Computed values

Formula, Space group, System, Method, Result
Lu2PtTe, R-3m, -, r²SCAN, spectral width of the hyperbolic region 0.00 eV; C* value in CIELAB colour space 16; perceptual lightness L* 62; color coordinate a* 16; CIELAB b* 4; minimum plasma frequency over polarization directions 3.12 eV
Be2SiO4, I-4, temperature: 300, r²SCAN, "κL,c(300 K) from DFT (r2SCAN) + phonon BTE 77.30 W/(m K)"